DFT results

We ran HSE06-D3(BJ)//r2SCAN+rVV10 with a ωB97M-V cluster correction on the etch step (*N)2(*NH)Si(OH) + H2O(g) + H2O(g) → (*N)(*NH)Si(OH)2 + *NH + H2O(g) (H2O breaking the Si-N back bond (to *N), with a second H2O as the proton's relay) on β-Si3N4(0001) with 6.0 OH and 6.0 NH per nm² (1.50 nm² cell) (remark: not checked against measurements; a better way to the gas may need less; the surface is metastable, as it has a lower form) and found that its desorption energy of the gas-phase product is 0.43 eV.

When the reaction O-Sb(OEt)2* + Sb(SiMe3)3 → O-Sb(OEt)(Sb(SiMe3)2)* + SiMe3(OEt) (ligand swap with a co-reactant; following O-H* + Sb(OEt)3 → O-Sb(OEt)2* + EtOH; the grafted Sb is bonded to one O of the surface) on α-cristobalite SiO2(101) with 4.9 single silanols per nm² (1.63 nm² cell) is calculated with RPBE//r2SCAN+rVV10 (remark: not checked against measurements; includes a rearrangement after desorption), the product desorption energy is -1.64 eV.